Computed values

crystal; case; method; remark; VBM of the upper half of the slab vs. vacuum [eV]; vacuum-referenced CBM projected on the upper half of the slab [eV]
OH-terminated a-SiO₂ (rearranged) after substitution of Cl for 2.8 OH per nm²; 1.45 nm² cell; HSE06//r2SCAN+rVV10; "a rebuilt layer, which a real surface needn't reach; one patch of a glass that a learned potential made"; -9.14; -2.10
Si0.5Ge0.5(100)-(2×1), with one Cl on each dimer atom, after replacing 0.8 Cl per nm² by F; 1.23 nm² cell; r2SCAN+rVV10; "one random arrangement of the alloy; this method missed its lab check on level shifts"; -6.36; -5.08
fluorine-modified amorphous Al₂O₃ (bare starting surface, 9.9 substitutions/nm², each replacing one O with 2 F); 1.11 nm² cell; r2SCAN+rVV10; "a rebuilt layer, which a real surface needn't reach; one patch of a glass that a learned potential made; the slab may be too thin"; -9.13; -4.01
(010) surface of β-Ga₂O₃, hydroxylated with 5.8 terminal and 5.8 bridging OH groups per nm², following replacement of 0.7 of these groups per nm² with fluorine atoms; 1.37 nm² cell; HSE06//r2SCAN+rVV10; -; -8.04; -3.35